Within ωB97M-V//ωB97X-D3(BJ), the gas-phase dissociation AlCl2(NC4H8) → AlCl2 + NC4H8 (ligand: pyrrolidino) (remark: not checked against measurements) is found to have a bond cleavage energy at 0 K of 4.01 eV.